First-principles data

Task: estimate the optB86b-vdW result for LaOs2SiP in I4mm.
Answer: density 11.04 g/cm³, energy above competing phases 26 meV/atom and states at Fermi level 0.48 per eV per atom

Q: What does r²SCAN+rVV10 give for YTeBr in Pmmn?
A: The density is 4.74 g/cm³ and the cohesive energy is 4.64 eV/atom.

Task: estimate the r²SCAN result for PbZrO3 in Amm2.
Answer: density 7.84 g/cm³, energy above competing phases 41 meV/atom and cohesive energy 6.11 eV/atom
Experiment gives PbZrO3 (Pbam) a density of 8.3 g/cm³.

Q: What does r²SCAN give for strontium metaplumbate (SrPbO3) in Cmcm, no. 63?
A: The density is 7.87 g/cm³, the energy above competing phases is 26 meV/atom and the cohesive energy is 4.53 eV/atom.
Measurements on SrPbO3 (orthorhombic distorted perovskite, Pnma) find a density of 7.79 g/cm³.